intact Si-O bond near the interface of HfO2/SiO2 on Si-strained Si0.75Ge0.25(001), 1.7 Å into the amorphous SiO2 from interface 1, the upper (001) face of Si0.75Ge0.25 against SiO2, total charge 0, reaction: among the atoms of Si-O + H2, a step that breaks Hf-H and H-H and forms O-H and Si-H; HISS (remark: one path at one site in one model; not checked against measurements); energy difference between final and initial states, E_f − E_i: 2.02 eV
O-site N near the a-HfO2/a-In2O3 interface, d_int = 0.6 Å (in a-In2O3, from interface #1); HISS (remark: one site in one model; a metastable level in HSE06; the glass itself may hold the carrier; includes a wider rearrangement of the stack; an unsure charge correction; the same calculation in HSE06 missed its lab check); (+5/+4) charge transition level above the VBM of amorphous In2O3: 2.93 eV
gaseous NHF, name: fluorohydridonitrogen; binary-encounter-Bethe (BEB) theory on G0W0 levels//ωB97X-D3(BJ) (remark: not checked against measurements); total cross section for ionization by electron impact at 200 eV: 2.99 Å²; total cross section for ionization by electron impact at 500 eV: 1.93 Å²; total cross section for ionization by electron impact at 1000 eV: 1.22 Å²
bulk HfF4 (C2/c), etch reaction HfF4(s) + 4 CH3SH(g) → Hf(SCH3)4(g) + 4 HF(g); ωB97M-V//r2SCAN+rVV10 (remark: only r2SCAN+rVV10 has a lab check's verdict); overall reaction energy per removed atom: 6.48 eV
amorphous In-Ga-O with In:Ga = 2:1, O atom (bonded to 3 In; 3.76 Å from the defect) at an O vacancy (charge +2; the missing O was bonded to 2 In and 1 Ga; nearest metals Ga at 2.0 Å, In at 2.3 Å, In at 2.6 Å, Ga at 2.9 Å and Ga at 3.7 Å); r²SCAN (remark: not checked against measurements; a learned potential made the glass; without the cell's charged background, about 0.2 eV higher per unit of positive charge; with the core hole its sign may differ); initial-state ΔBE(O 1s) vs. the O mean in the defect-free film: -0.89 eV; initial-state ΔBE(O 1s) vs. the same atom without the defect: -0.05 eV
ZB gallium monoarsenide, N interstitial defect (N_i), total magnetic moment 1 μB for q = 0 and 0 μB for q = -1; DD-r2SCAN (remark: such values missed their lab check); structural relaxation energy of the q = 0 state from the atomic positions of the q = -1 state: 0.39 eV; Huang–Rhys factor S for relaxation in charge state 0 from the geometry of charge state -1: 38; effective vibrational energy ħΩ of the charge 0 state along the 0/-1 configuration coordinate: 10 meV; structural relaxation energy of the q = -1 state from the atomic positions of the q = 0 state: 0.44 eV; Huang–Rhys factor S for relaxation in charge state -1 from the geometry of charge state 0: 25; effective vibrational energy ħΩ of the charge -1 state along the 0/-1 configuration coordinate: 17 meV
amorphous indium gallium zinc oxide with an atomic ratio of In:Ga:Zn = 2:1:3, O atom (bonded to 2 In and 2 Zn; 3.46 Å from the defect) at an O vacancy (charge 0; the missing O was bonded to 2 In, 1 Ga and 1 Zn; nearest metals In at 1.7 Å, Zn at 1.9 Å, Ga at 2.1 Å, In at 2.7 Å and Zn at 3.7 Å); HSE06 on r2SCAN geometries (remark: such values missed their lab check; a learned potential made the glass); ¹⁷O QCC (C_Q): 3.37 MHz
bare La2O3(0001) in its hexagonal phase, band of the C-H stretch of CH3 bonded to N (the 3rd highest in wavenumber of 3 such; one mode per cell) at the reacting site after the step SiMe3(NMe2) → SiMe3* + NMe2*, 1.2 nm² per periodic cell; PBEsol (remark: the product may have lower forms); bond length averaged over the stretching bonds: 1.136 Å
reaction Ni(CH3CH(CH2)CH3)Cl* → Ni(CH3C(CH2)CH3)Cl* + H* on Al-terminated Ni2Al3(10-11); rev-vdW-DF2 (remark: this method missed its lab check; the barrier may be too low, as DFT didn't follow the whole path); activation barrier relative to the adsorbed reactant: 0.30 eV
amorphous In-Zn-O with In:Zn = 1:2, O atom (bonded to 1 In and 3 Zn; 3.17 Å from the defect) at interstitial H (charge -1; as a hydroxyl; nearest metals Zn at 2.2 Å, Zn at 2.5 Å, Zn at 2.6 Å, In at 2.8 Å and In at 2.9 Å); LAK on r2SCAN geometries (remark: such values missed their lab check; a learned potential made the glass; it may ionize in a larger cell; metals trap two of the electrons, and in HSE06 such forms are almost never as stable as charge +1); ¹⁷O QCC (C_Q): 3.45 MHz
Si(100)-(2×1), with one Cl on each dimer atom, surface Si atom (bonded to 3 Si, and to Si of the adsorbate; 1.9 Å below the adsorbate-free surface's top heavy atom) beside reacted SiF2 (turned into ClF2Si (with Cl from the slab, on Si)), coverage 0.85 per nm²; r2SCAN+rVV10 (remark: other products may be lower); lower end of the Si–Si bond-length range: 2.36 Å; upper end of the Si–Si bond-length range: 2.42 Å; distance from Si to the bonded Si atom of the adsorbate: 2.33 Å
formation of surface-bound Co(Me-amd) and CH3NC(CH3)NCH2 species from adsorbed Co(CH3NC(CH3)NCH2)(Me-amd) on the Co/Si-terminated CoSi2(110) facet, Me-amd: N,N'-dimethylacetamidinate; rev-vdW-DF2; Co-N bond length in the transition state (breaking bond): 2.33 Å; modulus of the imaginary harmonic frequency of the transition structure on a rigid slab: 37 cm^-1; Bader charge on the adsorbate in the transition state (net): -1.27 e; zero-point vibrational energy correction to the forward reaction barrier: -0.06 eV
tungsten silicide (WSi2) (I4/mmm, No. 139), P interstitial defect (P_i), lowest-energy configuration, first shell of P: 4 Si + 3 W, host Si no longer on lattice sites, P chemical potential from P2 gas; RPBE on rescaled r2SCAN geometries (remark: not checked against measurements); dissolution energy neglecting zero-point vibrations: 5.59 eV; impurity solution energy after r2SCAN zero-point correction: 5.64 eV
Ba-doped polar orthorhombic ZrO2 (Pca2₁) with Ba on 6.25% of cation sites and charge-compensating vacancies on 3.12% of O sites, lattice-matched to the polar phase's (111) plane under +2% biaxial strain, own minimum-energy orientation, cation disorder from a single Zr30Ba2O62 SQS; HSE06 on r2SCAN+rVV10 geometries (remark: not checked against measurements; the polar phase is strongly distorted; the best-oriented polar phase is strongly distorted); energy relative to the polar orthorhombic Pca2_1 film: 0.0 meV per formula unit
isolated Hf atom on a suspended pristine 1T-PtS2 monolayer; HSE06+rVV10 on r2SCAN+rVV10 geometries (remark: the same calculation in r2SCAN+rVV10 missed its lab check; at its deepest site the atom has taken the place of one Pt, which it pushed off); depth of the deepest binding site below the free-atom energy (positive if bound): 8.36 eV
SiI2OCH3 adsorbed on Si-terminated NbSi2(10-12) precovered with 11.7 O per nm², 1.53 nm² cell; r2SCAN+rVV10//rev-vdW-DF2 (remark: the same calculation in rev-vdW-DF2 missed its lab check on clean surfaces; the surface itself rearranges; the layer rearranges into a lower form than its reference; may include a further rebuilding of the surface); E_form relative to CH4, H2O, SiH4, HI and H2 gases: -3.17 eV